DFT results

Compound  Symmetry  Method  Alloy formation enthalpy from the Pca21 parent compounds PtSnSe and PtGeSe [meV atom⁻¹]
Pt4SnGe3Se4  P1  DFT (PBEsol)  16.14